Simulation summary

| Compound | Symmetry | Theory | Result |
|---|---|---|---|
| Sr2MgZn3In4 | P-4m2 | DFT (r2SCAN) | real part of the dielectric function at 633 nm -3.9; imaginary part of the dielectric function at 633 nm 23 |
| CaAgAs | Pnma | DFT (r2SCAN) | E<sub>f</sub> -0.89 eV per atom |